r2SCAN meta-GGA run on Nb2CN (space group #166) finished: mean atomic volume = 11.1 A^3/atom